Simulation summary

| Formula | Case | Method | Remark | Initial-state In 1s binding-energy shift (relative to its element's mean in the defect-free film) [eV] | Initial-state In 1s binding-energy shift (relative to the same atom without the defect) [eV] |
|---|---|---|---|---|---|
| amorphous In-Ga-Zn oxide (In:Ga:Zn = 3:1:2) | In atom (bonded to 6 O; 2.53 Å from the defect) at an O vacancy holding two H (charge +2; as one H on metal and a hydroxyl; the missing O was bonded to 2 In and 1 Ga; nearest metals Ga at 1.8 Å, In at 2.2 Å, In at 2.4 Å, Ga at 3.4 Å and Zn at 3.5 Å) | r2SCAN | not checked against measurements; a learned potential made the glass; without the cell's charged background, about 0.2 eV higher per unit of positive charge; with the core hole its sign may differ | -0.19 | 0.18 |
| amorphous InGaZnO_x (In/Ga/Zn molar ratio 4/2/3) | In atom (bonded to 5 O; 3.74 Å from the defect) at an O vacancy holding two H (charge 0; as two H on metals; the missing O was bonded to 3 In; nearest metals In at 1.9 Å, In at 2.2 Å, In at 2.3 Å, Zn at 2.9 Å and Zn at 3.2 Å) | r2SCAN | not checked against measurements; a learned potential made the glass; with the core hole its sign may differ | 0.16 | -0.05 |
| InGaZnO4 (amorphous) | In atom (bonded to 5 O; to 6 O without the defect; 2.59 Å from the defect) at an O vacancy (charge 0; the missing O was bonded to 3 In and 1 Ga; nearest metals Ga at 1.4 Å, In at 1.9 Å, In at 2.2 Å, In at 2.6 Å and Ga at 3.4 Å) | r2SCAN | not checked against measurements; a learned potential made the glass; with the core hole its sign may differ | 0.62 | 0.20 |
| amorphous InGaZnO_x (In/Ga/Zn molar ratio 2/1/1) | In atom (with a share of the trapped electrons; neighbours O at 2.12, 2.19, 2.26 and 2.32 Å; nearest metal Ga at 2.67 Å; 1.79 Å from the defect) at an O vacancy (charge 0; the missing O was bonded to 3 In and 1 Ga; nearest metals In at 1.8 Å, Ga at 1.9 Å, In at 2.6 Å, In at 3.4 Å and In at 3.6 Å) | r2SCAN | not checked against measurements; a learned potential made the glass; with the core hole its sign may differ | 0.17 | 0.03 |